Computed values

crystal & system & method & remark & result \\
\hline
amorphous HfO2 with 6.7 OH per nm² & reaction O-H* + ZrCl4 → O-ZrCl3* + HCl at a full inhibitor layer of butanethiol (bound by BuSH + OH* → C4H9S* + H2O; 3.3 per nm²), less one molecule per cell,, 1.19 nm² cell & optB88-vdW//r2SCAN+rVV10 & not checked against measurements; one patch of a glass that a learned potential made & reaction energy (from the separated reactants to the adsorbed products) -0.83 eV \\
clean (100) surface of TiN & reaction [C6H6N]* + Ru(cymene)(chd) → [C6H6N]Ru(cymene)* + chd (Ru(cymene)(chd) = (1,3-cyclohexadiene)(p-cymene)ruthenium) at a full inhibitor layer of aniline (bound by aniline → C6H6N* + ½ H2; 4.5 per nm²), less one molecule per cell,, 1.78 nm² periodic slab model & rev-vdW-DF2//r2SCAN+rVV10 & not checked against measurements & reaction energy (from the separated reactants to the separated products) 2.04 eV \\